Simulation summary

Compound  Case  Method  Remark  Result
amorphous oxide with a metal composition of In:Ga:Zn = 4:2:3  O atom (neighbours Ga at 1.92 Å (which has 3 O), Ga at 2.02 Å (5 O), In at 2.19 Å (6 O), In at 2.22 Å (6 O); 2.96 Å from the defect) at an O vacancy (charge +1; the missing O was bonded to 1 In, 1 Ga and 1 Zn; nearest metals Ga at 1.7 Å, Zn at 1.9 Å, In at 2.1 Å, In at 3.2 Å and Ga at 3.3 Å)  r²SCAN  a learned potential made the glass; this form is never the stable one in HSE06  net s spin on the atom (in its PAW sphere) 0.004 electrons; net p spin on the atom (in its PAW sphere) 0.033 electrons
the reaction MoO(N(CH3)2)* → MoO* + N(CH3)2* on Mo(110)  -  rev-vdW-DF2  this method puts whole depositions too far uphill  reaction energy (each species adsorbed separately) 0.39 eV
amorphous InGaZnO4 with a low mass density of 5.53 g cm⁻³  O atom (of a hydroxyl; neighbours Ga at 1.94 Å (which has 4 O), Zn at 1.98 Å (4 O); H at 1.000 Å; 1.0 Å from the defect) at interstitial H (charge -1; as a hydroxyl; nearest metals Ga at 2.3 Å, Zn at 2.4 Å, Zn at 2.7 Å, Ga at 2.8 Å and In at 2.9 Å)  r²SCAN  such values missed their lab check; a learned potential made the glass; metals trap two of the electrons, and in HSE06 such forms are almost never as stable as charge +1  quadrupole coupling C_Q of ¹⁷O 6.49 MHz; field-gradient asymmetry η 0.19
NH2⁻ formation via the gas-phase ion-pair process Zr(NH2) + e → NH2⁻ + Zr⁺ + e  -  B2GP-PLYP-D3(BJ)//ωB97X-D3(BJ)  not checked against measurements; a ground state's spin is unsure; spin-contaminated; an atom's spin-orbit lowering may be too small  thermochemical threshold energy at 0 K 9.80 eV
CH3C(CH2)NC(CH3)NCCH2(ads) → CH2C(CH2)NC(CH3)NCCH2(ads) + H(ads) on Ni-terminated δ-Ni2Si(100) (axes b < a < c)  -  harmonic transition-state theory on optB88-vdW//rev-vdW-DF2  the same calculation in rev-vdW-DF2 missed its lab check on barriers  log10 of the forward rate constant in s⁻¹ (200 °C) 5.3; log10 of the forward rate constant in s⁻¹ (300 °C) 6.6; log10 of the forward rate constant in s⁻¹ (400 °C) 7.5; log10 of the backward rate constant in s⁻¹ (300 °C, per site at unit coverages) 8.5; log10 of the reaction probability per collision from the gas (300 °C) 0.0
beta-silicon nitride  Rh_i, net spin 1 μB at charge -2 and 0 μB at charge -3  r²SCAN  one charge is never the lowest (negative U); the same atoms are lower as another defect; such energies were too low in their lab check  vertical photoionization energy (electron release from charge -3) 2.10 eV; vertical emission energy if radiative (hole capture at charge -3) 2.89 eV
methylated a-SiO2 slab modeling SiOCH, bearing 2.8 Si-CH3 groups and 1.4 OH groups per nm²  reaction O-H* + MoCp2H2 → O-MoH(C5H5)2* + H2 (MoCp2H2 = bis(cyclopentadienyl)dihydridomolybdenum), 1.45 nm² cell  r2SCAN+rVV10  one patch of a glass that a learned potential made; the slab may have a lower form  length of the new Mo-O bond in the product 2.07 Å
amorphous oxide with a metal composition of In:Ga:Zn = 2:3:1  Ga atom (bonded to 4 O; 3.25 Å from the defect) at interstitial H (charge -1; as H on metal; nearest metals Ga at 1.8 Å, In at 2.0 Å, Ga at 2.8 Å, Ga at 3.0 Å and Ga at 3.2 Å)  r²SCAN  not checked against measurements; a learned potential made the glass; usually not the lowest form at this charge; without the cell's charged background, about 0.2 eV higher per unit of positive charge; with the core hole its sign may differ  initial-state Ga 1s binding-energy shift (relative to its element's mean in the defect-free film) -0.30 eV; initial-state Ga 1s binding-energy shift (relative to the same atom without the defect) -0.06 eV
gas-phase dissociation GaH2(SiMe3)⁺ → GaH2 + SiMe3⁺  -  ωB97M-V//ωB97X-D3(BJ)  not checked against measurements  dissociation energy at 0 K 1.07 eV
bare (0001) face of ruthenium  reaction Ru(EtCp)(dmpd) → C14H19Ru* + H* (by C-H scission; Ru(EtCp)(dmpd) = (2,4-dimethylpentadienyl)(ethylcyclopentadienyl)ruthenium) at a full inhibitor layer of acetic acid (bound by AcOH → C2H3O2* + ½ H2; 7.6 per nm²), 1.57 nm² cell, gas at 10 Pa  transition-state theory on rev-vdW-DF2//r2SCAN+rVV10  not checked against measurements; from a constrained structure, not a true saddle; the inhibitors move aside, over an unknown barrier; with estimated vibrations  Arrhenius activation energy of the reaction from the adsorbed state (250 °C) 3.68 eV; log10 of the rate constant of the reaction from the adsorbed state in s⁻¹ (250 °C) -21.4; log10 of the reaction probability per collision (250 °C) -37.5
gaseous Hf(OH)  name: hydroxohafnium  CCSD(T)//ωB97X-D3(BJ)  not checked against measurements; not a one-electron transition, so may not be a spectrum's first strong band; more diffuse functions might bind the anion more; the ion is at best metastable  anion vertical detachment energy 0.05 eV
an isolated pair of neutral Be and Ga atoms  lowest electronic state found, head-on collision, by centre-of-mass energy  scalar-relativistic r2SCAN  not checked against measurements  distance of closest approach (at 1 eV) 1.689 Å; distance of closest approach (at 3 eV) 1.508 Å; distance of closest approach (at 10 eV) 1.244 Å; distance of closest approach (at 30 eV) 0.961 Å; distance of closest approach (at 100 eV) 0.691 Å; distance of closest approach (at 300 eV) 0.4917 Å
the gas-phase reaction NiF2 → NiF + F  -  a collision-limit estimate on PBE0-D3(BJ) with Lindemann falloff  not checked against measurements  log10 of an upper bound on the rate constant in s⁻¹ (300 °C, in 100 Pa of N2) -32.6
zinc- and hafnium-codoped wurtzite GaN, with 16.7% and 16.7% of cation sites occupied, respectively  (0001) film at -2% biaxial strain, one quasi-random Ga32Zn8Hf8N48 cell, single domain  r2SCAN+rVV10  this method missed its lab check  piezoelectric constant d33,f of a clamped film (along its normal) 2.99 pm/V
isolated neutral N–Ge diatomic system  lowest electronic state found, classical scattering by the repulsive part of the potential, by centre-of-mass energy  scalar-relativistic PBE0  not checked against measurements  momentum-transfer cross section (at 100 eV) 2.31 Å²; momentum-transfer cross section (at 300 eV) 1.29 Å²; momentum-transfer cross section (at 1000 eV) 0.607 Å²; momentum-transfer cross section (at 3000 eV) 0.266 Å²
reaction Cu(hfac)2* → Cu(hfac)* + hfac* on Al-terminated θ-CuAl2(001)  hfac: hexafluoroacetylacetonate  harmonic transition-state theory on r2SCAN+rVV10//rev-vdW-DF2  the same calculation in rev-vdW-DF2 missed its lab check on barriers; the surface itself rearranges; it probably has a faster way to split  log10 of the backward rate constant in s⁻¹ (300 °C, per site at unit coverages) -0.3